Simulation summary

crystal; space group; system; theory; result
(101)-oriented Pd₅Si₂Y₂ surface; P4/mmm; terminated by YPd over Pd and, on the other side, terminated by Pd over Pd and Si; r2SCAN meta-GGA; "mean surface energy γ 1.76 J m⁻²; average isotropic surface stress (positive = tensile) 0.8 N/m"
(001)-oriented AuZr₂ surface; I4/mmm; terminated by Au over Zr and, on the other side, terminated by Zr over Zr; r2SCAN meta-GGA; "mean surface energy γ 1.61 J m⁻²; average isotropic surface stress (positive = tensile) 1.3 N/m"
(101)-oriented chalcopyrite As₂CdSn surface; -; terminated by As over Cd, As and Sn and, on the other side, terminated by Cd over As and Sn; r2SCAN+rVV10; "mean surface energy γ 0.82 J m⁻²; average isotropic surface stress (positive = tensile) 1.3 N/m"
(001)-oriented Al₇FO₁₆Sr₆ surface; I-42d; terminated by AlF over 2 O and, on the other side, terminated by 2 O over Sr; r2SCAN meta-GGA; "mean surface energy γ 1.44 J m⁻²; average isotropic surface stress (positive = tensile) -0.2 N/m"
(001)-oriented La₂MgPt₂Zn₃ surface; Cm; terminated by Zn over LaPt and, on the other side, terminated by Mg over LaPt; r2SCAN meta-GGA; "mean surface energy γ 1.02 J m⁻²; average isotropic surface stress (positive = tensile) 0.9 N/m"
(100)-oriented BCa₂Pt₆ surface; Fm-3m; terminated by Ca₂Pt₂ over Pt₄B and, on the other side, terminated by Pt₄B over Ca₂Pt₂; r2SCAN meta-GGA; "mean surface energy γ 1.75 J m⁻²; average isotropic surface stress (positive = tensile) 2.4 N/m"
(110)-oriented Ba₂O₃Pd surface; Immm; terminated by Ba₂PdO₂ over O and, on the other side, terminated by O over Ba₂PdO₂; r2SCAN meta-GGA; "mean surface energy γ 0.89 J m⁻²; average isotropic surface stress (positive = tensile) 0.8 N/m"
(001)-oriented AsS₅Sc₇ surface; Cmcm; terminated by half a plane of Sc over S and, on the other side, terminated by half a plane of Sc over S and Sc; r2SCAN meta-GGA; "mean surface energy γ 1.15 J m⁻²; average isotropic surface stress (positive = tensile) 0.2 N/m"
(10-14)-oriented CrMo₂O₆V surface; R3; terminated by half a plane of O over 2 O and 2 Mo and, on the other side, terminated by half a plane of O over 2 O and CrV; r2SCAN+U; "mean surface energy γ 1.74 J m⁻²; average isotropic surface stress (positive = tensile) 0.7 N/m"
(210)-oriented Ba₆S₈Zr surface; Fm-3m; terminated by S over 2 Ba (out of Ba₄S₂) and S and, on the other side, terminated by Ba₂S₂ (out of Ba₄S₂) over S; r2SCAN+rVV10; "mean surface energy γ 0.64 J m⁻²; filled surface-state level above Ev 0.65 eV; average isotropic surface stress (positive = tensile) 0.3 N/m"
(100)-oriented B₂CrMo₂ surface; P4/mbm; terminated by Cr over B and, on the other side, terminated by B over Mo; r2SCAN meta-GGA; "mean surface energy γ 3.27 J m⁻²; average isotropic surface stress (positive = tensile) 3.1 N/m"
(0001)-oriented As₂AuCa₂Pd surface; P-6m2; terminated by AuAs over Ca and, on the other side, terminated by Ca over PdAs; r2SCAN meta-GGA; "mean surface energy γ 1.15 J m⁻²; average isotropic surface stress (positive = tensile) -0.5 N/m"
SnGe7Te8; R3m; (11-20) surface, ending in Ge4Te4 over SnGe3Te4 and, on the other side, ending in SnGe3Te4 over Ge4Te4; r2SCAN+rVV10; "mean surface energy γ 0.48 J m⁻²; average isotropic surface stress (positive = tensile) 0.4 N/m"
(101)-oriented InPt₅Sc₄ surface; P4/mmm; terminated by ScPt over PtIn and, on the other side, terminated by ScPt over ScPt, ScPt and PtIn; r2SCAN meta-GGA; "mean surface energy γ 1.74 J m⁻²; average isotropic surface stress (positive = tensile) 1.1 N/m"
Ta5Si; Cmmm; (001) surface, ending in 3 Ta over Ta2Si and, on the other side, ending in Ta2Si over 3 Ta; r2SCAN meta-GGA; "mean surface energy γ 2.77 J m⁻²; average isotropic surface stress (positive = tensile) 4.2 N/m"
(0001)-oriented AsOsZr surface; P-62m; terminated by Os₃As₂ over Zr₃As and, on the other side, terminated by Zr₃As over Os₃As₂; r2SCAN meta-GGA; "mean surface energy γ 2.08 J m⁻²; average isotropic surface stress (positive = tensile) 0.9 N/m"
(101)-oriented tetragonal La₄Ni₃O₁₀ surface; -; terminated by O over NiO, O and La and, on the other side, terminated by NiO over O, NiO, O and La; r2SCAN meta-GGA; "mean surface energy γ 1.38 J m⁻²; average isotropic surface stress (positive = tensile) 1.6 N/m"
(110)-oriented Ca₄Fe₉O₁₇ surface; C2; terminated by 2 O over 2 Fe and, on the other side, terminated by O over Ca, FeO, Ca, O and O; r2SCAN meta-GGA; "mean surface energy γ 1.20 J m⁻²; average isotropic surface stress (positive = tensile) 0.9 N/m"
(0001)-oriented InNTi₂ MAX phase surface; -; terminated by Ti over N and, on the other side, terminated by In over Ti; r2SCAN meta-GGA; "mean surface energy γ 1.92 J m⁻²; average isotropic surface stress (positive = tensile) 2.2 N/m"
(10-10)-oriented C₂In₃La₉ surface; P-3m1; terminated by 2 La over LaInC, 2 La and LaInC and, on the other side, terminated by LaIn over 2 La; r2SCAN meta-GGA; "mean surface energy γ 0.83 J m⁻²; average isotropic surface stress (positive = tensile) 0.6 N/m"
(001)-oriented P₂PrRh₂ surface; P4/nmm; terminated by Pr over Rh and, on the other side, terminated by P over 2 Rh; r2SCAN meta-GGA; "mean surface energy γ 1.65 J m⁻²; average isotropic surface stress (positive = tensile) -0.8 N/m"
(110)-oriented cubic BiMn₇O₁₂ surface; -; terminated by 2 O over O, BiMn₃, O, 2 O, 2 O and Mn₄O and, on the other side, terminated by 2 O over Mn₄O; r2SCAN meta-GGA; "mean surface energy γ 1.00 J m⁻²; average isotropic surface stress (positive = tensile) 2.8 N/m"
(001)-oriented Co₄Fe₃Ga surface; P4/mmm; terminated by 2 Co over 2 Fe and, on the other side, terminated by FeGa over 2 Co; r2SCAN meta-GGA; "mean surface energy γ 2.54 J m⁻²; average isotropic surface stress (positive = tensile) 2.7 N/m"
(100)-oriented CoIrP surface; F-43m; terminated by P over CoIr and, on the other side, terminated by CoIr over P; r2SCAN meta-GGA; "mean surface energy γ 2.28 J m⁻²; average isotropic surface stress (positive = tensile) 3.2 N/m"